Computed values

[r²SCAN] hexagonal Hf2CTe (P63/mmc, hexagonal): interband ε2 (3 eV) = 8.9, interband ε2 (5 eV) = 12
[r2SCAN+rVV10] monoclinic CdSbSe2Cl (C2/m, monoclinic): mean Bader charge (Cd) = 1.00 e, mean Bader charge (Sb) = 1.09 e, mean Bader charge (Se) = -0.71 e, mean Bader charge (Cl) = -0.67 e
[r²SCAN] orthorhombic Sc2Ni3Zn4 (Fmmm, orthorhombic): field gradient Vzz (Sc) = 0.99 ×10²¹ V/m², field gradient's asymmetry (Sc) = 0.16, quadrupole coupling size (Sc) = 5.28 MHz, highest NQR line (Sc) = 1.13 MHz, field gradient Vzz (Zn) = 3.51 ×10²¹ V/m², field gradient's asymmetry (Zn) = 0.91
[r2SCAN+rVV10 shifted to the HSE06 gap] K3Pm2SmTe6 (C2/m): refractive index at long wavelengths = 2.51, electronic permittivity = 6.31, refractive index at 589 nm = 2.85, birefringence at long wavelengths = 0.185, birefringence at 589 nm = 0.347, onset of direct absorption at 1 per μm = 2.69 eV
[r2SCAN with spin–orbit coupling] orthorhombic Na3I2Cl (Immm, orthorhombic): r2SCAN gap with the coupling = 4.17 eV
[r²SCAN] tetragonal RbSr2Nb3O10 (P4/mmm, tetragonal): electrons per atom (filled shells, Rb 4p) = 6.0, band centre from the valence band top (filled shells, Rb 4p) = -9.02 eV, electrons per atom (filled shells, Nb 4d) = 2.6, band centre from the valence band top (filled shells, Nb 4d) = -3.52 eV, electrons per atom (filled shells, O 2p) = 5.0, band centre from the valence band top (filled shells, O 2p) = -2.10 eV
[r²SCAN] Nb6Mo5Co (Immm): nearest neighbours (Nb–Mo) = 2.74 Å, nearest neighbours (Nb–Co) = 2.76 Å
[r²SCAN] trigonal Nb3GaCN (P-3m1, trigonal): interband ε2 (3 eV) = 14, interband ε2 (5 eV) = 8.3